Calculated properties

compound; symmetry; theory; calculated direct band gap [eV]
Cs2Ge2Cl5Br; Cmmm; AM05; 0.500